Compound, Space group, System, Functional, Lattice constant a [Å], b [Å], Unit-cell edge length c [Å], ρ [g/cm3], Mean NN distance [Å], min. Se–1NN distance [Å]
ZrPdSe4, P2/m, -2.4% uniaxial strain along [001], rev-vdW-DF2, 5.965, 3.776, 5.970, 6.351, 2.599, 2.561